Computed values

When gaseous AgCl(PH3) (name: chloro(phosphine)silver) is calculated with ωB97M-V//ωB97X-D3(BJ), the Ag 5s share of the extra electron's orbital in the relaxed anion is 36 %, the H 1s share of the extra electron's orbital in the relaxed anion is 20 %, the P 3p share of the extra electron's orbital in the relaxed anion is 16 %, the P 3s share of the extra electron's orbital in the relaxed anion is 6 %, the Cl 3p share of the extra electron's orbital in the relaxed anion is 4 % and the share of the extra electron's orbital in the relaxed anion that lies outside the free atoms' occupied shells is 18 %.

When gaseous AgCp (name: (cyclopentadienyl)silver) is calculated with ωB97M-V//ωB97X-D3(BJ), the Ag 5s share of the extra electron's orbital in the relaxed anion is 82 %, the C 2p share of the extra electron's orbital in the relaxed anion is 7 %, the share of the extra electron's orbital in the relaxed anion that lies outside the free atoms' occupied shells is 8 % and the root-mean-square radius of the extra electron's orbital in the relaxed anion is 2.3 Å.

When gaseous AgI (name: silver monoiodide) is calculated with ωB97M-V//ωB97X-D3(BJ), the Ag 5s share of the extra electron's orbital in the relaxed anion is 72 %, the I 5p share of the extra electron's orbital in the relaxed anion is 13 %, the share of the extra electron's orbital in the relaxed anion that lies outside the free atoms' occupied shells is 12 % and the root-mean-square radius of the extra electron's orbital in the relaxed anion is 2.4 Å.